First-principles data

## non-crystalline In-Ga oxide of metal composition In:Ga = 1:1, O atom (bonded to 3 In and 1 Ga at 1.88 to 2.40 Å), sample 2, generated by quenching, no defect introduced
r2SCAN meta-GGA results
remark: such values missed their lab check; a learned potential made the glass
electric quadrupole coupling constant C_Q of the O-17 nucleus: -2.16 MHz
η (EFG): 0.82

## a-InGaZnO4 at a low density of 5.24 g/cm³, O atom (bonded to 3 In and 1 Zn; 3.51 Å from the defect) at an O vacancy (charge +2; the missing O was bonded to 2 Ga and 1 Zn; nearest metals Zn at 2.3 Å, Ga at 2.5 Å, Ga at 2.7 Å, In at 3.3 Å and Ga at 3.8 Å)
LAK on r²SCAN geometries results
remark: such values missed their lab check; a learned potential made the glass; includes a lasting rearrangement of the glass
electric quadrupole coupling constant C_Q of the O-17 nucleus: 3.82 MHz

## In2O3 in the amorphous state, O atom (bonded to 3 In; 2.98 Å from the defect) at an O vacancy holding two H (charge +2; as one H on metal and a hydroxyl; the missing O was bonded to 4 In; nearest metals In at 2.0 Å, In at 2.1 Å, In at 2.7 Å, In at 2.8 Å and In at 3.8 Å)
HSE06 on r²SCAN geometries results
remark: such values missed their lab check; a learned potential made the glass
electric quadrupole coupling constant C_Q of the O-17 nucleus: 5.51 MHz

## amorphous In-Ga-Zn oxide (In:Ga:Zn = 5:1:3), O atom (bonded to 3 In and 1 Zn; 3.47 Å from the defect) at an O vacancy holding two H (charge +2; as one H on metal and a hydroxyl; the missing O was bonded to 3 In and 1 Zn; nearest metals In at 2.1 Å, In at 2.1 Å, In at 2.6 Å, Zn at 2.7 Å and In at 3.6 Å)
LAK on r²SCAN geometries results
remark: such values missed their lab check; a learned potential made the glass; includes a lasting rearrangement of the glass
electric quadrupole coupling constant C_Q of the O-17 nucleus: -2.44 MHz

## non-crystalline In-Zn oxide of metal composition In:Zn = 1:3, O atom (bonded to 4 Zn; 2.66 Å from the defect) at interstitial H (charge -1; as H on metal; nearest metals Zn at 1.7 Å, In at 1.9 Å, Zn at 2.6 Å, Zn at 2.8 Å and Zn at 3.2 Å)
r2SCAN meta-GGA results
remark: such values missed their lab check; a learned potential made the glass; usually not the lowest form at this charge
electric quadrupole coupling constant C_Q of the O-17 nucleus: 3.25 MHz
η (EFG): 0.35

## amorphous In-Ga-Zn-O (In:Ga:Zn = 2:2:1), O atom (bonded to 1 In, 1 Ga and 1 Zn at 1.89 to 2.12 Å) (the higher in coupling of 2 such), sample 6, generated by quenching, no defect introduced
HSE06 on r²SCAN geometries results
remark: such values missed their lab check; a learned potential made the glass
electric quadrupole coupling constant C_Q of the O-17 nucleus: 6.25 MHz

## amorphous In-Ga-Zn-O (In:Ga:Zn = 3:1:2), O atom (bonded to 2 In and 2 Zn at 1.98 to 2.34 Å), sample 4, generated by quenching, no defect introduced
HSE06 on r²SCAN geometries results
remark: such values missed their lab check; a learned potential made the glass
electric quadrupole coupling constant C_Q of the O-17 nucleus: -3.38 MHz

## Ga2O3 in the amorphous state, O atom (bonded to 3 Ga; 3.26 Å from the defect) at interstitial H (charge -1; as H on metal; nearest metals Ga at 1.5 Å, Ga at 3.0 Å, Ga at 3.1 Å, Ga at 3.1 Å and Ga at 3.2 Å)
LAK on r²SCAN geometries results
remark: such values missed their lab check; a learned potential made the glass; usually not the lowest form at this charge
electric quadrupole coupling constant C_Q of the O-17 nucleus: 5.02 MHz

## amorphous In-Ga-Zn oxide (In:Ga:Zn = 1:2:1), O atom (bonded to 2 Ga and 1 Zn; to 1 In, 2 Ga and 1 Zn without the defect; 3.70 Å from the defect) at an O vacancy holding one H (charge -1; as H on metal; the missing O was bonded to 1 In, 1 Ga and 1 Zn; nearest metals In at 2.0 Å, Zn at 2.1 Å, Ga at 2.6 Å, Ga at 3.2 Å and Zn at 3.5 Å)
HSE06 on r²SCAN geometries results
remark: such values missed their lab check; a learned potential made the glass; metals trap two of the electrons, and in HSE06 such forms are almost never as stable as charge +1; includes a lasting rearrangement of the glass
electric quadrupole coupling constant C_Q of the O-17 nucleus: 4.57 MHz

## amorphous In-Ga-Zn-O (In:Ga:Zn = 1:1:4), O atom (bonded to 2 In, 1 Ga and 1 Zn; 3.92 Å from the defect) at interstitial H (charge -1; as H on metal; nearest metals Zn at 1.7 Å, Zn at 1.7 Å, In at 2.8 Å, Ga at 3.0 Å and Zn at 3.4 Å)
r2SCAN meta-GGA results
remark: such values missed their lab check; a learned potential made the glass; usually not the lowest form at this charge
electric quadrupole coupling constant C_Q of the O-17 nucleus: 4.04 MHz
η (EFG): 0.48

## amorphous In-Ga-Zn-O (In:Ga:Zn = 2:1:3), O atom (bonded to 2 In and 2 Zn at 2.02 to 2.22 Å), sample 1, generated by quenching, no defect introduced
LAK on r²SCAN geometries results
remark: such values missed their lab check; a learned potential made the glass
electric quadrupole coupling constant C_Q of the O-17 nucleus: 2.87 MHz

## amorphous In-Ga-Zn oxide (In:Ga:Zn = 2:1:2), O atom (bonded to 2 In and 1 Ga at 1.82 to 2.13 Å), defect-free, quenched sample 4
r2SCAN meta-GGA results
remark: such values missed their lab check; a learned potential made the glass
electric quadrupole coupling constant C_Q of the O-17 nucleus: 5.05 MHz
η (EFG): 0.51

## non-crystalline In-Ga oxide of metal composition In:Ga = 3:1, O atom (bonded to 3 In; 3.41 Å from the defect) at an O vacancy (charge +2; the missing O was bonded to 3 In and 1 Ga; nearest metals Ga at 1.9 Å, In at 2.3 Å, In at 2.5 Å, In at 2.5 Å and In at 3.4 Å)
r2SCAN meta-GGA results
remark: such values missed their lab check; a learned potential made the glass; includes a lasting rearrangement of the glass
electric quadrupole coupling constant C_Q of the O-17 nucleus: 6.16 MHz
η (EFG): 0.40

## amorphous In-Ga-Zn oxide (In:Ga:Zn = 1:3:6), O atom (bonded to 1 In, 1 Ga and 2 Zn; 3.00 Å from the defect) at an O vacancy (charge 0; the missing O was bonded to 1 Ga and 2 Zn; nearest metals Ga at 1.5 Å, Zn at 1.6 Å, Zn at 2.6 Å, Ga at 2.9 Å and Zn at 3.7 Å)
HSE06 on r²SCAN geometries results
remark: such values missed their lab check; a learned potential made the glass; includes a lasting rearrangement of the glass
electric quadrupole coupling constant C_Q of the O-17 nucleus: 4.60 MHz

## amorphous In-Ga-Zn-O (In:Ga:Zn = 4:2:3), O atom (bonded to 2 In and 2 Zn at 1.92 to 2.27 Å), sample 4, generated by quenching, no defect introduced
HSE06 on r²SCAN geometries results
remark: such values missed their lab check; a learned potential made the glass; the sign means little, as η is near 1
electric quadrupole coupling constant C_Q of the O-17 nucleus: -2.70 MHz

## amorphous In-Ga-Zn-O (In:Ga:Zn = 4:1:1), O atom (bonded to 3 In and 1 Ga; 3.41 Å from the defect) at interstitial H (charge -1; as H on metal; nearest metals In at 1.8 Å, In at 2.0 Å, In at 2.4 Å, In at 3.2 Å and In at 3.6 Å)
LAK on r²SCAN geometries results
remark: such values missed their lab check; a learned potential made the glass; the structure isn't a minimum in HSE06; usually not the lowest form at this charge; includes a lasting rearrangement of the glass
electric quadrupole coupling constant C_Q of the O-17 nucleus: 1.87 MHz